Computed values

r²SCAN predicts that In2Ta3S6 (R32) has a reflectance (λ = 450 nm) of 41 %, a reflectance (λ = 550 nm) of 29 %, a reflectance (λ = 633 nm) of 35 % and a reflectance (λ = 650 nm) of 37 %.
r²SCAN predicts that GdBiO4 (P21/c) has a valence-band separation Ev1 − Ev2 within the VBM spin channel of 0.00 eV.
r²SCAN predicts that Cr2Ni9Sn (P4/mmm) has a ρλ product along the least favorable axis of 23.4 ×10⁻¹⁶ Ω m² and a current spin polarization of 35 %.
r²SCAN gives TiP2 (I4/mcm) a spectral width of the hyperbolic regime of 0.02 eV and an average interband dielectric loss factor ε″ over the 800–2500 nm band of 13.